DFT results

r2SCAN predicts that Zr3VIn2C2 [No. 156] has a nearest neighbours (V–C) of 2.13 Å, a nearest neighbours (Zr–C) of 2.28 Å, a nearest neighbours (V–In) of 2.97 Å and a nearest neighbours (Zr–In) of 3.17 Å.